First-principles data

* organosilicate glass (SiCOH) with CH3/Si = 1/3 (Si30C10O55H30 model), reaction Si-O + HF → Si-F + H-O of one molecule with one Si-O bond, at one 1.62 Å bond picked as typical, with the attacked Si bonded to 4 O, and the leaving O to 2 Si at an angle of 132° to the bond: r2SCAN+rVV10 (remark: not checked against measurements; the glass is a bond-switching model) insertion energy of the intact molecule from the gas phase to a site beside the bond in the empty glass -0.47 eV